Simulation summary

formula & space group & method & formation energy [eV per atom] \\
\hline
Sc$_3$RhAl$_2$ & P4/mmm, tetragonal & r2SCAN & -0.67 \\